PBEsol run on Mn₄GaAl₅ [C2/m] finished: net magnetic moment μ = 0.81 Bohr magnetons per atom
WC run on Ti₂RuRhCo₂Al₂ [P-4m2] finished: net magnetic moment μ = 0.00 Bohr magnetons per atom